[r²SCAN+rVV10] α-cristobalite SiO2(101) with 4.9 single silanols per nm², band of the bend of OH bonded to Hf and Si (mixed with the bend of OH bonded to Si; motion of the slab's own bonds; 2 modes per cell) at the reacting site after the step Hf-O-H* + SiH3(NiPr2) → Hf-O-SiH3* + HNiPr2 (earlier: HfCl4 binds at O-H and loses Cl as HCl, then H2O replaces the grafted group's Cl with OH, releasing HCl (three times)), 1.6 nm² cell (remark: such values missed their lab check in r2SCAN+rVV10; the product may have lower forms): harmonic wavenumber (intensity-weighted mean) = 1006 cm-1
[RPBE at r²SCAN's lattice] cubic O3Y2 (space group Ia-3, cubic), N_O–F_O, charge 0, C1 symmetry, local vibrational mode: the only one (remark: its lab check passed, but had no case like this; may lie within the host's longitudinal optical band): harmonic wavenumber = 645 cm-1
[PBEsol at r²SCAN's lattice] zincblende GeSi, point defect C_i, an ordered alloy, charge +1, C2v symmetry, local vibrational mode: the 3rd highest of 4, mostly of atoms other than the defect's C: harmonic wavenumber (64-site cell, one k-point) = 430 cm-1
[r²SCAN+rVV10] adsorbate-free Si(001)-(2x1), band of the antisymmetric C-H stretch of CH3 bonded to Si (2 modes per cell) at the reacting site after the step SiH3CH3(g) → SiH2CH3* + H* (at neighbouring atoms of two dimers in one row (bare Si and bare Ge)), 2.4 nm² cell (remark: the product may have lower forms): harmonic wavenumber (intensity-weighted mean) = 3102 cm-1, anharmonic wavenumber (Morse estimate) = 2973 cm-1, harmonic wavenumber with D in place of H = 2295 cm-1
[rev-vdW-DF2] otherwise H-terminated Ge(110), band of the antisymmetric Ge-H stretch of GeH3 bonded to Ge (2 modes per cell) at the reacting site before the step GeH3* → GeH* + H2(g) (at two bonded surface atoms (Ge-GeH3 and Ge-H)), 1.4 nm² cell: harmonic wavenumber (intensity-weighted mean) = 2072 cm-1
[PBEsol] hydroxylated α-Al2O3(0001) (15.3 bridging OH/nm²), band of the wag of SiH2 bonded to Cl and O (mixed with the scissor of SiH2 bonded to Cl and O; bend of OH bonded to two Al; one mode per cell) at the reacting site after the step O-H* + SiH2Cl2 → O-SiH2Cl* + HCl, 1.4 nm² cell (remark: such values missed their lab check in r2SCAN+rVV10; the product may have lower forms): harmonic wavenumber = 877 cm-1
[r2SCAN] AsGa, H_i–Si_As, charge 0, nearly C3v symmetry, local vibrational mode: the 2nd highest of 6, an asymmetric Ga-Si-Ga stretch: harmonic wavenumber = 411 cm-1, harmonic wavenumber (64-site cell, one k-point) = 419 cm-1, harmonic wavenumber (D in place of the defect's H) = 409 cm-1, harmonic wavenumber (³⁰Si in place of ²⁸Si at the defect's Si) = 400 cm-1
[ωB97X-D3(BJ)] gaseous SiOClBr⁺, doublet, cation of: bromochlorooxosilicon: harmonic wavenumber (mode 1 of 6 in ascending order) = 154 cm-1, harmonic wavenumber (mode 2 of 6 in ascending order) = 181 cm-1, harmonic wavenumber (mode 3 of 6 in ascending order) = 249 cm-1, harmonic wavenumber (mode 4 of 6 in ascending order) = 440 cm-1, harmonic wavenumber (mode 5 of 6 in ascending order) = 743 cm-1, harmonic wavenumber (mode 6 of 6 in ascending order) = 993 cm-1
[PBEsol at r²SCAN's lattice] bixbyite In2O3 (space group Ia-3, cubic), Zn_In–C_O, charge +3, C1 symmetry, local vibrational mode: the highest of 3, mainly a stretch of O-C (remark: its lab check passed, but had no case like this): harmonic wavenumber = 1364 cm-1
[r²SCAN+rVV10] bare Ru(0001) surface, band of the rock of CH3 bonded to C (mixed with the C-C stretch of CH3 bonded to C; the lower in wavenumber of 2 such; one mode per cell) at the reacting site after the step EtSH → SEt* + H* (EtSH dissociates at a bond to H), 1.0 nm² cell (remark: such values missed their lab check in r2SCAN+rVV10; the product may have lower forms): harmonic wavenumber = 965 cm-1, harmonic wavenumber with D in place of H = 743 cm-1
[rev-vdW-DF2] hydroxylated m-HfO2(-111) surface (OH coverage: 2.3 nm⁻² terminal, 2.3 nm⁻² bridging), band of the O-H stretch of OH bonded to two Hf (the lower in wavenumber of 2 such; one mode per cell) at the reacting site after the step O-HfCl3* + H2O → O-HfCl2(OH)* + HCl (earlier: HfCl4 binds at O-H and loses Cl as HCl), 1.3 nm² cell (remark: such values missed their lab check in r2SCAN+rVV10; the product may have lower forms): harmonic wavenumber = 3600 cm-1
[r2SCAN] hexagonal La2O3 (space group P-3m1), Ge on La's site next to N on O's site, charge +2, at a 4-fold site of O, C1 symmetry, local vibrational mode: the 3rd highest of 3 found about its light atoms (remark: its lab check passed, but had no case like this; further local modes may be missing): harmonic wavenumber = 646 cm-1, harmonic wavenumber (¹⁵N in place of ¹⁴N at the defect's N) = 634 cm-1